Calculated properties

When BaS4O13 (space group C2/c) is calculated with r2SCAN meta-GGA, the depth of the self-trapped hole's level is 2.67 eV and the hole self-trapping energy is 1.207 eV.